Computed values

Calculations on rock-salt YN [Fm-3m] with HSE06@PBE yield a calculated band gap E_g of 1.23 eV. In the lab, it shows a band gap of 1.5 eV.